Simulation summary

Crystal  Symmetry  Case  Method  Remark  Substitutional energy [eV]
C2SSc4Se  P-6m2  Si on the C site, substitution level 1/8  PBEsol  -  1.45
alpha-AuTi  -  Zr on the Au site, substitution level 1/16  PET-OMAD-S (machine-learned potential)  -  1.23
AuInZr  P63mc  Hf on the Zr site, substitution level 1/12  PBEsol  -  0.34
Hf5Si4  P41212  Ti substituting for Hf (6-fold site), 1 in 20  r²SCAN  -  -0.13
Ge5Si2Sn5  P3m1  P on the Ge site (site 1 of 5), substitution level 1/15  PBEsol+D3(BJ)  doubtful: it includes the strain energy of another functional's geometry  0.26
fluorite-type PtSn2  Fm-3m  Lu on the Sn site, substitution level 1/16  PET-OMAD-S (machine-learned potential)  -  -1.74
CaFeGe2Ir  I-4m2  Sc on the Ca site, substitution level 1/5  PBEsol  doubtful  0.02
S5TeTi3  P3m1  Sb on the Te site, substitution level 1/4  MS0  doubtful: it includes the strain energy of another functional's geometry  0.88
Si2Ta2Ti  P4/mbm  Sb on the Si site, substitution level 1/12  r2SCAN+SOC  -  2.75
S2Te3Y6Zn  C2/m  Se on the S site, substitution level 1/6  PBEsol  -  0.49
HgS4Zn3  P-43m  Ag on the Hg site, substitution level 1/4  SG4  -  0.93
2H-NbSe2  P63/mmc  As substituting for Se, 1 in 16  rev-vdW-DF2  doubtful: it includes the strain energy of another functional's geometry  1.59
C8Nb3Ta5  P4/mmm  Pb on the Ta site (site 2 of 2), substitution level 1/10  r²SCAN  -  7.86
B4Co4Fe3Ni  Cmm2  Zn on the Fe site (next to 4 B, 8 Co, 1 Fe and 2 Ni), substitution level 1/9  HSE06  doubtful: it includes the strain energy of another functional's geometry  1.18
fergusonite lanthanum orthoniobate  -  Fe on the Nb site, substitution level 1/4  HSE06  doubtful: the cells may differ in a second way, such as a distortion that only some of them made, so their differences needn't come from the stated change  7.89
Ag5Se4  I4/m  Au on the Ag site (6-fold site), substitution level 1/15  PBEsol  -  0.10